SbSe in C2/m by r²SCAN+D3(BJ) → lattice constant a 14.29 Å, lattice constant b 3.932 Å, lattice constant c 4.208 Å
Y5Zn in P4/mmm by DFT (PBEsol) → bulk modulus 46 GPa
Ni4AuZn3 in Pmma, neutral Au-on-Zn antisite (site 2 of 3), 32-atom cell, from the pure elements by PET-OMat-S (machine-learned potential) → formation energy 0.62 eV
Mo3B2 in P4/mbm, gadolinium replacing molybdenum (Gd_Mo) (12-fold site), site fraction 1/18 by r2SCAN meta-GGA → density of states within about 0.4 eV of the Fermi level 0.512 states/eV per atom, spin polarisation near the Fermi level -1.20 %, net spin moment of the cell 7.153 μB, largest spin moment on one atom 7.005 μB